Computed values

Compound; Symmetry; Case; Functional; Mean distance from Be to 4 C neighbours (for the defect's Be) [Å]
4H-silicon carbide; P63mc; substitutional Be on the Si site (Be(Si)), 4H host, defect with charge -2 and trigonal C3v symmetry; PBEsol at r²SCAN's lattice; 1.893